First-principles data

We ran PBE0-D3(BJ) on the gas-phase reaction AsH2(SiH3) → AsH2 + SiH3 and found that its As-Si distance to the leaving ligand in the reactant is 2.365 Å, its total Wiberg-Mayer bond order to the leaving ligand is 1.02, its relaxed force constant of the bond that breaks is 165 N/m, its Bader charge on the leaving ligand in the reactant is 0.42 e and its electronic dissociation energy to unrelaxed fragments is 281 kJ/mol.